DFT results

crystal	space group	system	theory	result
SnVS4	Pmn21	2D form, 1-layer-thick film	DFT (LDA)	net magnetization 0.12 μ_B/atom
ZnBe2Te3	Cc	-	HISS+SOC	theoretical electronic band gap 2.67 eV